Computed values

Tc2OBr2Cl4 (space group C2/m)
functional: the RPA on the spins' coupling (on r2SCAN+U's orbitals)
RPA energy difference ΔE = E(AFM) − E(FM): -351 meV per magnetic atom

manganese(II) oxide (space group R-3m)
functional: the RPA on the spins' coupling (on r2SCAN+U's orbitals)
RPA energy difference ΔE = E(AFM) − E(FM): -89 meV per magnetic atom